formula & space group & system & theory & remark & result \\
\hline
cubic TiTcPtAl & F-43m & - & SevenNet-l3i5 (machine-learned potential) & - & bulk modulus 208 GPa \\
tetragonal Cu3SbTe4 & I-42m & - & PET-OMat-S (machine-learned potential) & - & softest optical mode frequency at q = 0 (negative if unstable) 45.37 cm-1 \\
cubic SrLaCoH6 & F-43m & palladium incorporated on the cobalt sublattice (Pd_Co), 1 in 8 & vdW-DF2 & - & density of states within about 0.4 eV of the Fermi energy 0.256 states/eV per atom; spin polarization near the Fermi level 24.18 %; net magnetic moment of the simulation cell (spin only) 10.65 Bohr magnetons; max. atomic spin moment m_s 1.170 Bohr magnetons \\
Y3NiIn5 & P31m & neutral In vacancy (12-fold site), 27-atom cell, from the pure elements & vdW-DF3-opt2 & doubtful: it includes the strain energy of another functional's geometry & formation energy E_f 1.68 eV \\
rhombohedral Cd2Hg2STe3 & R3m & (11-20) surface, 6.7 Å film & DFT (PBEsol) & - & computed E_g^dir 0.986 eV \\
Nb2AuC & R-3m & neutral Nb vacancy, 28-atom cell, from the pure elements & DFT (PBEsol) & - & formation energy E_f 3.96 eV \\
rhombohedral Zr6AlO & R-3 & neutral vacant aluminum site (Va_Al), 32-atom cell & DFT-LDA & - & density of states within about 0.4 eV of the Fermi energy 1.036 states/eV per atom \\
monoclinic Na2ZnO2 & P21/c & neutral vacant sodium site (Va_Na) (site 1 of 2), 40-atom cell & DD-RSH-CAM & doubtful & computed widest band gap in the vicinity of the Fermi level 2.462 eV \\